First-principles data

The reaction N-H* + SiH3(NiPr2) → N-SiH3* + HNiPr2 (first ligand exchange) on β-Si$_{3}$N$_{4}$(0001) substrate with reactive-site densities of 6.0 NH$_{2}$/nm² and 6.0 NH/nm² (cell cross-section 1.50 nm² parallel to the surface) was studied in ωB97M-V//r2SCAN+rVV10 with a CCSD(T) cluster correction (remark: not checked against measurements), where its E$_{ads}$ of the unreacted molecule (negative = bound) equals -0.60 eV, its ΔE$_{rxn}$ from the separated reactants to the separated products equals -0.45 eV, its pre-desorption reaction energy, from separated reactants to adsorbed products equals -0.76 eV and its energy required to desorb the gaseous product equals 0.30 eV.
Within HSE06-D3(BJ)//r2SCAN+rVV10, the etch step HF(g) → F (on 1 In) + H (on 1 O) (HF splitting its H-F bond, starting over In and O) on hydroxylated bixbyite In2O3(111), with 3.4 bridging OH per nm² (computational cell spanning 1.78 nm² in the surface plane) (remark: not checked against measurements) is found to have an adsorption energy ΔE$_{ads}$ of the unreacted species (more negative = more strongly bound) of -0.97 eV and a relative energy of the product (separated reactants = 0) of -1.47 eV.
Within RPBE//r2SCAN+rVV10, the etch step (*Si)2(*SiH)Si(OCH3) + HF(g) → (*Si)2SiF(OCH3) + *SiH2 (HF breaking the Si-Si dimer bond) on H-terminated Si(100)-(2×1) (one H per dimer atom) (computational cell spanning 1.18 nm² in the surface plane) (remark: not checked against measurements) is found to have an adsorption energy ΔE$_{ads}$ of the unreacted species (more negative = more strongly bound) of -0.19 eV and a relative energy of the product (separated reactants = 0) of -0.91 eV.
The reaction SiMe3Cl → SiMe3* + Cl* (dissociative adsorption) on adsorbate-free α-Al$_{2}$O$_{3}$(0001) surface (cell cross-section 1.37 nm² parallel to the surface) was studied in r2SCAN+rVV10 (remark: not checked against measurements), where its E$_{ads}$ of the unreacted molecule (negative = bound) equals -1.12 eV, its product energy referenced to the separated reactants equals -1.80 eV and its ΔE$_{rxn}$ from the separated reactants to the product, at the most favourable site found equals -2.12 eV.